When the S + Sb system (two neutral atoms in free space) (positive sign corresponds to δ+ on Sb, lowest electronic state obtained) is calculated with scalar-relativistic r²SCAN, the dipole moment (0.25 Å apart) is 3.18 D, the dipole moment (0.3 Å apart) is 4.11 D, the dipole moment (0.35 Å apart) is -0.40 D, the dipole moment (0.4 Å apart) is -2.80 D, the dipole moment (0.45 Å apart) is -2.76 D and the dipole moment (0.5 Å apart) is -2.07 D.
When gaseous Mo(OSi(OH)3)(CO)2(NO) is calculated with ωB97X-D3(BJ), the dipole moment is 3.66 D.
When the Se + Xe system (two neutral atoms in free space) (positive sign corresponds to δ+ on Xe, lowest electronic state obtained) is calculated with scalar-relativistic r²SCAN, the dipole moment (0.7 Å apart) is -0.81 D, the dipole moment (0.8 Å apart) is -0.37 D, the dipole moment (0.9 Å apart) is 0.23 D, the dipole moment (1 Å apart) is 0.58 D, the dipole moment (1.1 Å apart) is 0.71 D and the dipole moment (1.2 Å apart) is 0.81 D.
When the H + Nb system (two neutral atoms in free space) (positive sign corresponds to δ+ on Nb, lowest electronic state obtained) is calculated with scalar-relativistic r²SCAN, the dipole moment (0.05 Å apart) is 0.23 D, the dipole moment (0.07 Å apart) is 0.14 D, the dipole moment (0.1 Å apart) is 0.02 D, the dipole moment (0.125 Å apart) is -0.02 D, the dipole moment (0.15 Å apart) is -0.03 D and the dipole moment (0.2 Å apart) is 0.01 D.
When the Zn + I system (two neutral atoms in free space) (positive sign corresponds to δ+ on I, lowest electronic state obtained) is calculated with scalar-relativistic r²SCAN, the dipole moment (2.2 Å apart) is -0.99 D and the dipole moment (2.4 Å apart) is -1.76 D.
When gaseous Ru(C2H5)I(CO)3 is calculated with ωB97X-D3(BJ), the dipole moment is 2.98 D.
When gaseous nBuOH (name: 1-butanol) is calculated with ωB97M-V without VV10//ωB97X-D3(BJ), the dipole moment is 1.50 D and the mean static electronic polarizability is 8.69 Å³.
When an isolated pair of neutral Sr and Lu atoms (lowest electronic state found, positive if the Lu end is positive) is calculated with scalar-relativistic r²SCAN, the dipole moment (1.4 Å apart) is -0.79 D, the dipole moment (1.5 Å apart) is -1.02 D, the dipole moment (1.6 Å apart) is -1.25 D, the dipole moment (1.8 Å apart) is -1.88 D, the dipole moment (2 Å apart) is -3.02 D and the dipole moment (2.2 Å apart) is -5.80 D.